When a (010) slab of Pd$_{5}$V [Cmmm] (thickness t = 11.4 Å) is calculated with PET-OMat-S (machine-learned potential), the specific surface energy is 1.42 J/m². When a (101) slab of rutile O$_{2}$Sn (thickness t = 8.0 Å) is calculated with SCAN (remark: doubtful: it includes the strain energy of another functional's geometry), the specific surface energy is 1.84 J/m². When a (311) slab of CaTl$_{3}$ [Pm$\bar{3}$m] (thickness t = 7.2 Å) is calculated with HSE06 hybrid DFT (remark: doubtful: it includes the strain energy of another functional's geometry), the specific surface energy is 0.51 J/m². When a (110) slab of AuRu$_{2}$Ti$_{3}$ [P4/mmm] (thickness t = 8.6 Å) is calculated with DFT (PBEsol), the specific surface energy is 2.20 J/m². We ran BEEF-vdW on a (001) slab of BaNiSi [Cmce] (thickness t = 15.0 Å) (remark: doubtful: it includes the strain energy of another functional's geometry) and found that its specific surface energy is 1.09 J/m². We ran r2SCAN+SOC on a (001) slab of AsSc$_{2}$ [P4/nmm] (thickness t = 14.8 Å) (remark: doubtful: it includes the strain energy of another functional's geometry) and found that its specific surface energy is 1.13 J/m². We ran r2SCAN+SOC on a (100) slab of SbY$_{2}$ [P4/nmm] (thickness t = 11.0 Å) (remark: doubtful: it includes the strain energy of another functional's geometry) and found that its specific surface energy is 1.02 J/m². When a (110) slab of CO$_{3}$Sr [Ama2] (thickness t = 10.7 Å) is calculated with DFT (PBEsol), the specific surface energy is 0.30 J/m². We ran DFT-LDA on the (100) surface of NaIO3 [Pnma] (6.4 Å film) (remark: doubtful: it includes the strain energy of another functional's geometry) and found that its specific surface energy is 0.52 J/m². When a (100) slab of AlIn$_{2}$Zr [I4/mmm] (thickness t = 6.2 Å) is calculated with SCAN+rVV10 (remark: doubtful: it includes the strain energy of another functional's geometry), the specific surface energy is 1.52 J/m². We ran r2SCAN meta-GGA on the (100) surface of SrLaGaO4 [I4mm] (5.8 Å film) and found that its specific surface energy is 1.33 J/m². When a (110) slab of Ag$_{3}$Pd$_{5}$ [Fmmm] (thickness t = 11.4 Å) is calculated with HSE06 hybrid DFT (remark: doubtful: it includes the strain energy of another functional's geometry), the specific surface energy is 1.08 J/m². When the (110) surface of HfPdCuIn [F-43m] (9.1 Å film) is calculated with PET-OMAD-S (machine-learned potential), the specific surface energy is 1.49 J/m². When a (010) slab of BeTe$_{2}$Zn [Cm] (thickness t = 6.2 Å) is calculated with DFT (PBEsol), the specific surface energy is 0.42 J/m². When a (11$\bar{2}$0) slab of AlC$_{2}$V$_{4}$Zn [P$\bar{6}$m2] (thickness t = 4.3 Å) is calculated with PET-OMat-S (machine-learned potential), the specific surface energy is 2.57 J/m². We ran r2SCAN meta-GGA on a (11$\bar{2}$0) slab of N$_{3}$Nb$_{2}$Ti [P$\bar{6}$m2] (thickness t = 5.8 Å) and found that its specific surface energy is 2.89 J/m².